## quartz (SiO2) in P3221, no. 154, Se substitutional on O, charge -1, spin 1/2, about C1 symmetry, nucleus: Si with 3 O at 1.67 to 1.69 Å and 1 Se at 2.43 Å, with the most spin
DFT-HSE06 results
remark: this charge is never the stable one; the isotropic part lacks core polarization
isotropic ²⁹Si hyperfine coupling a: -1056 MHz
axial ²⁹Si hyperfine coupling b (A∥ = a + 2b): -38.3 MHz

## Si, Hf interstitial, charge 0, spin 1, about C3v symmetry, nucleus: Si with 4 Si at 2.33 to 2.48 Å and 1 Hf at 2.82 Å, 2.82 Å from the atom with the most spin, mean of 3 alike
DFT-HSE06 results
remark: the ground state is unsure; sensitive to the k-mesh; the isotropic part lacks core polarization
isotropic ²⁹Si hyperfine coupling a: 2.40 MHz
axial ²⁹Si hyperfine coupling b (A∥ = a + 2b): -2.14 MHz

## β-Si3N4, complex formed by a B substitutional on Si and a P substitutional on Si, charge +1, spin 1/2, about C1 symmetry, nucleus: Si with 4 N at 1.71 to 1.82 Å, 1.82 Å from the atom with the most spin
DD-PBE0 on HSE06 geometries results
remark: the isotropic part lacks core polarization
isotropic ²⁹Si hyperfine coupling a: 26.0 MHz
axial ²⁹Si hyperfine coupling b (A∥ = a + 2b): 0.29 MHz

## 4H-SiC, complex formed by a B substitutional on Si and an O substitutional on C, 4H polytype, charge 0, spin 1/2, on the hexagonal site of C and the quasi-cubic site of Si, about Cs symmetry, nucleus: Si with 4 C at 1.88 to 1.90 Å, 3.06 Å from the atom with the most spin, mean of 2 alike
PBEsol on HSE06 geometries results
remark: the isotropic part lacks core polarization
isotropic ²⁹Si hyperfine coupling a: -40.1 MHz
axial ²⁹Si hyperfine coupling b (A∥ = a + 2b): -1.99 MHz

## zinc-blende SiGe in F-43m, C on Si's site next to a vacancy of Si, an ordered alloy, charge +1, spin 1/2, about Cs symmetry, nucleus: Si with 4 Ge at 2.40 to 2.42 Å, 6.33 Å from the atom with the most spin
DFT-HSE06 results
remark: sensitive to the k-mesh; the isotropic part lacks core polarization
isotropic ²⁹Si hyperfine coupling a: -5.12 MHz
axial ²⁹Si hyperfine coupling b (A∥ = a + 2b): -4.07 MHz

## zircon-type HfSiO4, Si antisite on the Hf site, charge +1, spin 1/2, about C1 symmetry, nucleus: Si with 4 O at 1.57 to 1.67 Å, 1.67 Å from the atom with the most spin
DFT-HSE06 results
remark: a lower, rearranged state exists; the isotropic part lacks core polarization
isotropic ²⁹Si hyperfine coupling a: 28.7 MHz
axial ²⁹Si hyperfine coupling b (A∥ = a + 2b): -0.85 MHz

## sinoite (Si2N2O), Zn substitutional on Si, charge -1, spin 1/2, about C1 symmetry, nucleus: Si with 1 O at 1.62 Å and 3 N at 1.71 to 1.73 Å, 1.73 Å from the atom with the most spin, the lower in isotropic coupling's size of 2 such
DD-PBE0 on HSE06 geometries results
remark: the isotropic part lacks core polarization
isotropic ²⁹Si hyperfine coupling a: 29.4 MHz
axial ²⁹Si hyperfine coupling b (A∥ = a + 2b): 0.30 MHz